DFT results

Calculations on Im-3m Ir3Ge7(110) on F-43m AlSb(110) with r²SCAN+rVV10 with HSE06 band edges (remark: this method failed a lab check: a barrier's change between two metals on one substrate) yield an n-SBH of 1.15 eV and a p-SBH of 0.40 eV.